Task: estimate the PBE+D3(BJ) result for rhombohedral indium monoselenide (uniaxial strain ∥ [11-20]: +2%).
Answer: lattice constant c 24.77 Å, density 5.443 g/cm³, mean distance to the nearest neighbour 2.662 Å, shortest distance from In to its first shell of neighbours 2.662 Å, longest distance from In to its first shell of neighbours 2.795 Å and mean transverse strain -0.580 %
Experiment gives unstrained InSe (rhombohedral, R3m) a density of 5.59 g/cm³. Experiment gives unstrained InSe (γ-3R, R3m) a = 4, c = 24.946 Å (single crystal).

Task: estimate the DFT (PBE) result for CuScTe2 (P3m1) (remark: without LO-TO splitting).
Answer: highest zone-center phonon 218 cm-1